Simulation summary

## decomposition of surface-bound CH2CH(CH2)O to surface-bound CH2CH(CH)O and hydrogen adatom on Rh(211)
RPBE//rev-vdW-DF2 results
activation energy (Ea) relative to the adsorbed reactant state: 0.69 eV

## tetragonal (P42/nmc) ZrO2 with La on 12.5% of the cation sites and compensating vacancies on 3.12% of the O sites, with the dopants filling adjacent cation planes in turn, normal to the polar phase's a axis, fully relaxed Zr28La4O62 supercell
LDA results
remark: the same calculation in r2SCAN+rVV10 missed its lab check; the tetragonal cell is distorted, and is tetragonal only on average; the cell is held, and may deform if free; functionals disagree widely
tr(ε^S)/3 (static, relative): 138.7
smallest principal static relative permittivity, strain-clamped: 31.7
intermediate principal clamped static permittivity ε^S: 35.9
greatest principal value of the static relative permittivity tensor at zero strain change: 348.5

## reaction Ru(cyclo[CH2CHCHCHCHCH])(cymene)* → Ru(cymene)* + cyclo[CH2CHCHCHCHCH]* on Ru(10-15), cymene: p-cymene
RPBE//rev-vdW-DF2 results
remark: this method puts whole depositions too far uphill
reaction energy with each species adsorbed separately: -0.77 eV

## a-SiO2 slab with 4.1 surface OH per nm², MoCl5 adsorbed on a full inhibitor layer of butanoic acid (bound by nPrCOOH + OH* → C4H7O2* + H2O; 3.4 per nm²), less one molecule per cell,, 1.45 nm² of surface per supercell
HSE06-D3(BJ)//r2SCAN+rVV10 results
remark: not checked against measurements; one patch of a glass that a learned potential made; the slab has a lower form
molecular adsorption energy, E(surface + molecule) − E(surface) − E(molecule): -1.20 eV